r²SCAN+D3(BJ) gives a nanosheet of GeAsSe (space group Pnna) (1 layer) a cleaving energy of 0.3 J m⁻².